{"formula": "MnPt12In3", "sg": "P4/mmm", "case": "neutral vacant indium site (site 2 of 2), supercell of 32 atoms", "xc": "r2SCAN meta-GGA", "DOS within ~0.4 eV of EF [states/eV per atom]": 0.718, "electron spin polarization in an energy window around EF [%]": 5.38, "net spin magnetization integrated over the cell [Bohr magnetons]": 8.97, "maximum spin magnetic moment on a single atom [Bohr magnetons]": 4.076}
{"formula": "HfIr2Zn", "sg": "Fm-3m", "case": "zinc-site lithium, sublattice concentration 1/8", "xc": "r2SCAN+SOC", "substitution energy E_sub [eV]": 0.12}
{"formula": "Sr2Sn", "sg": "Pnma", "xc": "HSEsol", "computed electronic band gap [eV]": 0.58}
{"formula": "Mg4Rh3Cu(100)", "sg": "I4/mmm", "case": "6.6 Å thick layer", "xc": "r2SCAN meta-GGA", "E_surf [J/m²]": 1.59}
{"formula": "TiSnPtSe6", "sg": "P312", "case": "isolated sheet, layer number N = 1", "xc": "DFT-LDA", "CBM depth below vacuum [eV]": 5.65}
{"formula": "MgRuFeP2", "sg": "I-4m2", "case": "neutral Fe-on-Mg antisite, 25-atom cell", "xc": "r2SCAN meta-GGA", "remark": "doubtful", "DOS within ~0.4 eV of EF [states/eV per atom]": 0.462, "electron spin polarization in an energy window around EF [%]": -10.32, "net spin magnetization integrated over the cell [Bohr magnetons]": 5.355, "maximum spin magnetic moment on a single atom [Bohr magnetons]": 3.384}
{"formula": "Zr5Sb3S", "sg": "P63/mcm", "xc": "r2SCAN meta-GGA", "DOS within ~0.4 eV of EF [states/eV per atom]": 0.526}
{"formula": "Y3Ag3Ga8", "sg": "C2/m", "case": "yttrium-site lutetium (17-fold site), sublattice concentration 1/6", "xc": "DFT (PBEsol)", "substitution energy E_sub [eV]": 0.37}
{"formula": "V3Co13", "sg": "Amm2", "case": "neutral vacant cobalt site (site 7 of 7), 32-site supercell, μ_V at the V-rich limit", "xc": "PET-OMat-S (machine-learned potential)", "E_f [eV]": 1.78}
{"formula": "Sr3VN3", "sg": "Cmcm", "case": "neutral nitrogen self-interstitial, 28-atom supercell, elemental reference states", "xc": "DFT (PBEsol)", "E_f [eV]": -0.56}
{"formula": "ScZr3In3", "case": "film with its surfaces parallel to the (0001) planes, ~12 Å thick, indexed on the ordered crystal's axes, outermost In replaced by Cd", "xc": "DFT (PBEsol)", "electron work function [eV]": 3.99}
{"formula": "Ga3Al2As3Sb2(010)", "sg": "Cm", "case": "8.3 Å thick layer", "xc": "HSE06 hybrid DFT", "E_surf [J/m²]": 0.62}
{"formula": "Y4Sc3", "sg": "I4/mmm", "case": "(101) surface, 3.4 Å film", "xc": "optPBE-vdW", "DOS within ~0.2 eV of EF [states/eV per atom]": 3.399}
{"formula": "BaRh2Zn", "sg": "R-3m", "case": "rhodium-site silver, doped with 6.25% silver", "xc": "HISS", "DOS within ~0.4 eV of EF [states/eV per atom]": 0.283}
{"formula": "UPt4B", "sg": "P6/mmm", "case": "platinum-site copper (next to 2 B), doped with 12.5% copper", "xc": "rev-vdW-DF2+SOC", "DOS within ~0.4 eV of EF [states/eV per atom]": 1.191, "net spin magnetization integrated over the cell [Bohr magnetons]": 3.37, "maximum spin magnetic moment on a single atom [Bohr magnetons]": 1.611, "highest atom-resolved orbital moment mL in absolute value [Bohr magnetons]": 2.094}
{"formula": "Sc4IrCu2Al(10-10)", "sg": "R-3m", "case": "6.6 Å thick layer", "xc": "HSE06 hybrid DFT", "remark": "doubtful: it includes the strain energy of another functional's geometry", "E_surf [J/m²]": 1.63}
{"formula": "SrMgZn2F8(010)", "sg": "Cmmm", "case": "10.6 Å thick layer", "xc": "vdW-DF3-opt1", "CBM depth below vacuum [eV]": 3.47}
{"formula": "FeAg3C6N6", "sg": "P-31m", "case": "carbon-site phosphorus, sublattice concentration 1/12", "xc": "r2SCAN meta-GGA", "DOS within ~0.4 eV of EF [states/eV per atom]": 0.138, "electron spin polarization in an energy window around EF [%]": -35.14, "net spin magnetization integrated over the cell [Bohr magnetons]": 1, "maximum spin magnetic moment on a single atom [Bohr magnetons]": 0.886}
{"formula": "K2NaTa3O9", "sg": "P-3m1", "case": "tantalum-site hafnium (site 1 of 2), sublattice concentration 1/6", "xc": "r2SCAN meta-GGA", "lattice parameter a [Å]": 5.661, "length of lattice vector c [Å]": 6.939, "average distance from the dopant site to its 6 nearest neighbors [Å]": 2.067, "relative change in volume per atom [%]": 2.203}
{"formula": "CoNi3Cu2(100)", "sg": "Pmn21", "case": "7.4 Å thick layer", "xc": "DFT (PBEsol)", "average nearest-neighbor distance [Å]": 2.371, "film thickness (nucleus to nucleus) [Å]": 6.108, "minimum distance between any two atoms [Å]": 2.283}
{"formula": "La9Co2NiBi3", "sg": "P-3m1", "xc": "DFT (PBEsol)", "ΔHf [eV/atom]": -0.47}
{"formula": "Mo2RhPt", "sg": "P4/mmm", "xc": "rev-vdW-DF2", "DOS within ~0.4 eV of EF [states/eV per atom]": 0.763}
{"formula": "Zr6RuIn", "sg": "R-3", "case": "(10-10) surface, 11.7 Å film", "xc": "MACE-MPA-0 (machine-learned potential)", "E_surf [J/m²]": 1.57}
{"formula": "PbSnSeTe", "sg": "Pmm2", "xc": "r2SCAN meta-GGA", "lattice parameter a [Å]": 4.413, "length of lattice vector b [Å]": 6.323, "length of lattice vector c [Å]": 8.995, "theoretical density [g/cm^3]": 7.045, "average nearest-neighbor distance [Å]": 3.018, "avg. distance from Se to its 6 NNs [Å]": 3.106}